Calculated properties

In the lab, Na4SiO4 (β (low temperature)) shows a density of 2.58 g/cm³. When Na4SiO4 in I4_1/a, no. 88 is calculated with r2SCAN meta-GGA, the density is 2.04 g/cm³ and the cohesive energy is 4.40 eV/atom.
We ran GGA-PBEsol on Pb2BiF7 in Cm, no. 8 and found that its volume is 15.5 Å³ per atom.
We ran r2SCAN+rVV10 on K2Li3YO4 in P-1, no. 2 and found that its calculated least direct gap is 4.07 eV.
We ran r2SCAN+rVV10 on UOF4 in R3m, no. 160 and found that its density is 5.79 g/cm³, its energy above competing phases is 35 meV/atom and its cohesive energy is 5.52 eV/atom.
We ran r2SCAN meta-GGA on C15 LaMg2 in Fd-3m and found that its net magnetic moment is 0.00 μB per atom.
We ran GGA-PBE on SrPd in Pm-3m, no. 221 and found that its volume is 26.1 Å³ per atom.
When CuAu-ordered GaAlAs2 in P-4m2, no. 115 is calculated with HSE06+D3, the calculated least direct gap is 2.04 eV, the density is 4.63 g/cm³ and the energy above competing phases is 5 meV/atom.
When SrPdGa3 in Cmcm, no. 63 is calculated with r2SCAN meta-GGA, the calculated band gap is 0.00 eV.
When the AlIn3PAs3-on-AlGaAsSb stack (AlGaAsSb strain +0.7%, cation-first sequence) is calculated with GGA-PBEsol, the size of the barrier's strain is 0.178 %.
When a crystal of GaSb with magnesium doping of 10^18.8 per cm³, thermally annealed at 450 °C following 690 °C growth at anion share 0.5 under hydrogen at 10^−1 bar is calculated with r2SCAN, the log10 of the holes per cm³ is 19.02, the log10 of the compensating charge per cm³ is 12.51, the log10 of the solubility per cm³ is 19.97 and the supersaturation is -0.377 eV.
When ZrMnFeSi2 in I-4m2 is calculated with r2SCAN meta-GGA, the calculated band gap is 0.00 eV.
When the (001) surface plane of KAu3Sn3 in Pmmn, no. 59 (another cut) is calculated with r2SCAN meta-GGA, the surface energy is 0.46 J/m².